Calculations on NbRh3 [Pm-3m] (-1.5% biaxial strain in the (110) plane) with r²SCAN yield a density of states N(E) averaged over approximately E_F ± 0.2 eV of 0.513 states/eV per atom, an average v_F of 5.610 10⁵ m/s, an elastic strain energy of 11.92 meV per atom and an average of the two in-plane principal stresses (tension taken as positive) of -9.004 GPa.

With HSE06, we obtain for tetragonal Tl₄HgCd₃Cl₄ [I4̄2m, no. 121] (+1.2% biaxial strain in the (001) plane) (remark: doubtful) a density of states N(E) averaged over approximately E_F ± 0.4 eV of 0.085 states/eV per atom.